CaGa2Pt2Sc (P-3m1, #164), hafnium-for-scandium substitution (Hf_Sc), site fraction 1/6 by DFT-PBEsol → substitution energy 0.35 eV
AlC2KO6 (R-3, #148) by DFT-r2SCAN → lattice constant a 4.702 Å, lattice constant c 17.84 Å
Co2InSc (P4/mmm, #123), neutral scandium vacancy defect (Vac_Sc), 32 atoms/cell by DFT-r2SCAN → mean outward shift of the defect site's first shell of neighbours -0.030 Å, largest shift of a host atom 0.083 Å
Mn2B (I4/mcm) by DFT-r2SCAN → density of states within about 0.4 eV of the Fermi level 0.937 states/eV per atom
KTlAu2Te2 (P-3m1), (11-20) surface, 4.7 Å film by DFT-r2SCAN → mean distance to the nearest neighbour 2.842 Å, distance between the film's outermost nuclei 3.252 Å, shortest distance between two atoms 2.608 Å
Bi2SSeI2 (Pm) by rVV10 → shear modulus (Hill average) 7.76 GPa, Young's modulus (Hill average) 20.47 GPa, Poisson's ratio (Hill average) 0.319
ordered PbS0.4Se0.2Te0.4 (C2/m, #12), neutral selenium-on-lead antisite defect (Se_Pb) (next to 2 S, 1 Se and 3 Te), 30-atom supercell, elemental reference states by DFT (LDA) (remark: doubtful: it includes the strain energy of another functional's geometry) → formation energy 1.67 eV
tripotassium nitride (K3N) (P63/mcm, #193), phosphorus-for-nitrogen substitution (P_N), dopant: P, 16.7% by DFT-r2SCAN → density of states within about 0.4 eV of the Fermi level 0.774 states/eV per atom
Au4HfV (P4/mmm, #123), (110) surface, film thickness 4.9 Å by DFT-PBEsol → density of states within about 0.2 eV of the Fermi level 0.865 states/eV per atom, spin polarisation near the Fermi level 34.34 %, largest spin moment on one atom 1.914 μB
Cu4Sc3Si2 (P-62m, #189) by MACE-MPA-0 (machine-learned potential) → elastic constant C44 72.65 GPa, Poisson's ratio (Hill average) 0.265, longitudinal speed of sound in a polycrystal 5.890 km/s, transverse speed of sound in a polycrystal 3.332 km/s, elastic Debye temperature 441.4 K
CsInKO4Sc (P-1, #2) by DFT-r2SCAN → energy of mixing from K2ScInO4 and Cs2ScInO4 in the P2/m structure 20.53 meV/atom
Ca2Ga2Mg2Sr (R-3m, #166), (11-20) surface, film thickness 4.8 Å by DFT-r2SCAN → work function 2.95 eV
GaPdSrZn (R3m, #160) by rMS-RPBEl → density of states within about 0.4 eV of the Fermi level 0.448 states/eV per atom
V2Rh3 (Immm), (010) surface, 3.6 Å film by DFT-PBEsol → surface energy 2.48 J/m²
Al4MnNi2 (R-3m, #166), neutral manganese vacancy defect (Vac_Mn), 28 atoms/cell by DFT-PBEsol → density of states within about 0.4 eV of the Fermi level 0.469 states/eV per atom, spin polarisation near the Fermi level -37.11 %, net spin moment of the cell 5.346 μB, largest spin moment on one atom 1.878 μB
AuBaCuP4 (Fdd2, #43) by DFT-PBEsol → energy of mixing from BaAu2P4 and BaCu2P4 in the Fddd structure -1.437 meV/atom
Ba2CaO6Pd3 (Fmmm, #69), bismuth-for-palladium substitution (Bi_Pd) (site 2 of 2), site fraction 1/6 by N12 (remark: doubtful: the moment doesn't fit the electron count, so bands are partly filled on this k-mesh) → net spin moment of the cell 0.770 μB, largest spin moment on one atom 0.164 μB
antiperovskite CCo3Sn (Pm-3m, #221), antimony-for-tin substitution (Sb_Sn), site fraction 1/7 by r²SCAN+rVV10 → density of states within about 0.4 eV of the Fermi level 0.510 states/eV per atom, spin polarisation near the Fermi level -30.64 %, net spin moment of the cell 20.04 μB, largest spin moment on one atom 0.995 μB
sodium metagallate (NaGaO2) (Pna21, #33), (010) surface, film thickness 10.8 Å by DFT-PBEsol → electron affinity 3.43 eV
B5P2AsSb2 (C2), Se substituting for Sb, 1 in 8 by SevenNet-l3i5 (machine-learned potential) → substitution energy -0.67 eV
Pd2Sn3 (P63/mmc, #194), (0001) surface, film thickness 13.0 Å by DFT-r2SCAN (remark: doubtful: the k-mesh, or the interpolation on it, may be too coarse) → distance between the film's outermost nuclei 11.00 Å, shortest distance between two atoms 2.652 Å
AgInSrZn2 (Imm2, #44) by optB86b-vdW (remark: doubtful: it includes the strain energy of another functional's geometry) → formation energy -0.25 eV per atom
BiSbSeTe2 (Cm, #8) by HSE06+D3(BJ) → calculated smallest direct gap 0.470 eV, hole mass (harmonic mean over directions) 0.151 m_e
Mo3Ta2 (P4/mmm, #123), (110) surface, film thickness 9.0 Å by HSE12s → work function 4.61 eV
ordered HfTa0.5Nb0.5N (P4mm, #99) by r²SCAN+SOC → calculated band gap 0.00 eV
Hf3Zr4TiN8 (Cm), neutral N interstitial, 48-atom cell by DFT-HSE06 → density of states within about 0.4 eV of the Fermi level 0.265 states/eV per atom
InAl2BP4 (R3m), neutral B vacancy, 32-atom cell by DFT-r2SCAN → calculated gap between filled and empty levels 0.000 eV
Ag4BaMg6 (P-6m2, #187) by PET-OMAD-S (machine-learned potential) → formation energy -0.19 eV per atom
AgCo3Cu2 (P3m1, #156), (11-20) surface, film thickness 5.1 Å by optB88-vdW (remark: doubtful: it includes the strain energy of another functional's geometry) → surface energy 2.01 J/m²
WMo4N5 (P-6m2), O substituting for N (site 3 of 3), 1 in 20 by optPBE-vdW (remark: doubtful: it includes the strain energy of another functional's geometry) → substitution energy -0.59 eV
Ca3Ag2Ga (P4/mmm), La substituting for Ca (next to 8 Ag), 8.33% La by DFT-HSE06 (remark: doubtful) → density of states within about 0.4 eV of the Fermi level 0.551 states/eV per atom
wurtzite MgTe (P63mc), Ti substituting for Mg, 1 in 24 by DFT-r2SCAN → net spin moment of the cell 2 μB, largest spin moment on one atom 1.713 μB